DFT results

| Formula | Symmetry | Functional | Energy of formation [eV/atom] |
|---|---|---|---|
| Li2BaCaSb2 | P-3m1 | DFT-r2SCAN | -1.14 |